HSE06 on r2SCAN geometries predicts that V on Si's site at the perfect screw dislocation in SiC (F-43m) (Burgers vector 1/2⟨110⟩, line along ⟨110⟩, core structure: glide set, reconstructed with a double period, one defect per 12.3 Å of line) (remark: not checked against measurements) has a most stable charge state at the dislocation core with the Fermi level at mid-gap of 0.00 e, a ground-state charge of the defect in bulk material away from the dislocation, EF at the middle of the band gap of 1 e, a core-site defect level (+1/0) above bulk Ev of 0.84 eV, a core-site defect level (0/-1) above bulk Ev of 1.87 eV, a (+1/0) transition level above the bulk valence band maximum for the defect in bulk material of 1.16 eV and a (0/-1) transition level above the bulk valence band maximum for the defect in bulk material of 2.08 eV. ωB97M-V//r2SCAN+rVV10 gives the reaction Zn(dmae)* + F* + Hdmae(g) → Zn(dmae)2* + HF(g) (dmae = 2-dimethylaminoethoxide) at a top Zn atom (originally bonded to 5 F) on ZnF2(110) (1.65 nm² cell) (remark: not checked against measurements; a state may be metastable) an energy of reaction for ligand uptake of -0.67 eV.